First-principles data

formula, system, method, remark, shortest Ru-Ru bond distance [Å], upper end of the Ru–Ru bond-length range [Å], Ru(surface)-I(adsorbate) bond distance [Å]
Ru(0001)-(2×2) with 0.25 ML of O in hcp sites, "surface Ru atom (bonded to 9 Ru, and to I of the adsorbate; 1.2 Å below the adsorbate-free surface's top heavy atom; one of 3 alike) beside intact adsorbed SiI4, coverage 0.99 per nm²", r2SCAN+rVV10, "at best metastable, as a reacted form is lower", 2.59, 2.73, 2.76